First-principles data

At the r²SCAN+rVV10 level, BaTa2O6 in Pbam (remark: doubtful: it includes the strain energy of another functional's geometry) shows an E_f of -3.36 eV atom⁻¹.
At the MS2 level, rhombohedral Rh-Cu compound RhCu in #166 shows an E_f of 0.09 eV atom⁻¹.